First-principles data

## AlBP2 (11-20) (space group No. 160), 7.0 Å slab
PBE+D3 results
remark: doubtful: it includes the strain energy of another functional's geometry
surface energy: 0.89 J/m2

## ordered Hf0.5Zr0.5O2 (001) (space group No. 4), 15.6 Å slab
SevenNet-l3i5 (machine-learned potential) results
surface energy: 1.90 J/m2

## As2GaIn4Sb3 (11-20) (space group No. 160), 6.7 Å slab
DFT-PBEsol results
surface energy: 0.49 J/m2

## K3P (10-11) (space group No. 194), 8.9 Å slab
DFT (r2SCAN) results
remark: doubtful: it includes the strain energy of another functional's geometry
surface energy: 0.30 J/m2

## CHfN2Ti2 (010) (space group No. 44), 6.5 Å slab
DFT-PBEsol results
surface energy: 1.66 J/m2

## GeMgO6Sc2 (010) (space group No. 14), 8.0 Å slab
DFT (r2SCAN) results
surface energy: 1.63 J/m2

## zinc-blende InP (110) (space group No. 216), 8.4 Å slab
DFT (r2SCAN) results
remark: doubtful: it includes the strain energy of another functional's geometry
surface energy: 0.71 J/m2
lab value: surface energy = 0.86 J/m² ((110) face, fracture surface energy)

## CoNiSi2 (010) (space group No. 26), 17.5 Å slab
DFT-PBE results
surface energy: 2.90 J/m2

## Ag2BaSe4Sn (001) (space group No. 23), 12.9 Å slab
DFT (r2SCAN) results
remark: doubtful: it includes the strain energy of another functional's geometry
surface energy: 0.30 J/m2

## CuCrAsBr (space group R3m), (11-20) surface, 3.7 Å film
DFT-PBE results
surface energy: 0.07 J/m2

## IrSi2Ti (100) (space group No. 31), 7.8 Å slab
DFT-PBE results
remark: doubtful: it includes the strain energy of another functional's geometry
surface energy: 1.26 J/m2

## Hf2TiCN2 (space group P-3m1), (10-10) surface, 5.5 Å film
PET-OMat-S (machine-learned potential) results
surface energy: 2.57 J/m2

## NiZnAl2 (space group P21/m), (100) surface, 18.6 Å film
DFT-PBE results
surface energy: 1.13 J/m2

## Mg2S3Se2Zn3 (11-20) (space group No. 160), 3.9 Å slab
SevenNet-0 (machine-learned potential) results
surface energy: 0.32 J/m2

## ScAg2Al (space group Fm-3m), (110) surface, 4.6 Å film
DFT-PBEsol results
surface energy: 1.32 J/m2

## Hf2NiRu (110) (space group No. 225), 11.4 Å slab
SevenNet-l3i5 (machine-learned potential) results
surface energy: 1.15 J/m2

## Mg3SSeTe (11-20) (space group No. 156), 6.4 Å slab
DFT-PBEsol results
surface energy: 0.45 J/m2

## CdMg2S5Zn2 (11-20) (space group No. 160), 3.9 Å slab
PET-OMat-S (machine-learned potential) results
surface energy: 0.33 J/m2

## HfTiMo2Si4 (space group C2/m), (100) surface, 12.5 Å film
DFT-PBEsol results
surface energy: 2.47 J/m2

## B2CNi2Pr (100) (space group No. 139), 7.2 Å slab
SevenNet-l3i5 (machine-learned potential) results
surface energy: 1.41 J/m2

## Li2BaSi (space group Pmmn), (100) surface, 7.0 Å film
PW91 results
remark: doubtful: it includes the strain energy of another functional's geometry
surface energy: 0.79 J/m2

## rutile O2Ti (110), 6.6 Å slab
DFT-PBE results
surface energy: 0.27 J/m2
lab value: O2Ti (rutile, P42/mnm): mean surface energy = 2.2 J/m² (calorimetry)

## B2 AlRu (110) (space group No. 221), 10.6 Å slab
PET-OMat-S (machine-learned potential) results
surface energy: 2.11 J/m2

## orthorhombic P2W (010), 22.3 Å slab
DFT-PBEsol results
surface energy: 1.72 J/m2

## LuF3 (space group P-3m1), (11-20) surface, 3.9 Å film
DFT-PBEsol results
surface energy: 0.23 J/m2

## GaAl (space group Cmmm), (100) surface, 14.2 Å film
PET-MAD-S 1.6 (machine-learned potential) results
surface energy: 0.71 J/m2

## Au4Mn (110) (space group No. 87), 13.7 Å slab
PET-OMat-S (machine-learned potential) results
surface energy: 1.00 J/m2

## MnP-type ZrTe (space group Pnma), (001) surface, 10.5 Å film
DFT (LDA) results
remark: doubtful: it includes the strain energy of another functional's geometry
surface energy: 1.35 J/m2

## α-CsCl (space group Pm-3m), (110) surface, 14.1 Å film
DFT (LDA) results
surface energy: 0.24 J/m2

## HfMoN2 (11-20) (space group No. 187), 5.9 Å slab
DFT-PBE results
remark: doubtful: it includes the strain energy of another functional's geometry
surface energy: 2.23 J/m2

## CdP4 (010) (space group No. 14), 10.2 Å slab
DFT-PBEsol results
remark: doubtful: the cells may differ in a second way, such as a distortion that only some of them made, so their differences needn't come from the stated change
surface energy: 0.82 J/m2

## Ni3Ge2 (space group P-6m2), (11-20) surface, 7.7 Å film
PET-OMat-S (machine-learned potential) results
surface energy: 1.23 J/m2